Calculated properties

HgPoS2 [R-3m] by optB86b-vdW -> crystal density 7.05 g cm⁻³, formation energy with respect to competing phases 57 meV atom⁻¹, DOS at the Fermi level 0.01 per eV per atom
Be2NiO3 [P42/mmc], temperature: 300 by HSE06 -> component of the lattice thermal conductivity tensor along c at 300 K (DFT-HSE06, BTE) 52.08 W m⁻¹ K⁻¹
CaCo2NiO6 [Cmcm] by DD-r2SCANH -> computed energy band gap 2.65 eV
In4RaSe7 [Pc] by HSE06 -> computed energy band gap 1.92 eV